Computed values

Formula	System	Functional	Remark	net Ru deposition per ALD cycle at 200 °C [atoms/nm²]
thermal (plasma-free) ALD of Ru on Ru(0001), RuF5 + CH3OH chemistry	doses: 10 Pa for 2 s then 100 Pa for 10 s, with 5 s purges	a mean-field microkinetic model on optB88-vdW//rev-vdW-DF2 (worse than guessing on published processes)	this model missed its lab check; self-limited growth; the outcome rests on a by-product's vapour pressure, which is very unsure	1.5